Within the DFT code (rVV10), the Ag form of Ga-substituted siliceous chabazite containing 0 Ge is found to have an E_b(CO) of 110 kJ mol⁻¹, an E_b(CO₂) of 39.2 kJ mol⁻¹, a mass density of 1.77 g/cm^3 and a maximum free sphere diameter D_f of 3.1 angstrom.